First-principles data

According to HSE06@PBE, As2 Ga3 P1 (#44) has a calculated minimum direct band gap of 1.682 eV.

According to LDA, Ge-site In (next to 6 Te) in Ge2 Se1 Sn1 Te2 (#156) (substitution level 1/8) has a substitution energy E_sub of -0.2 eV.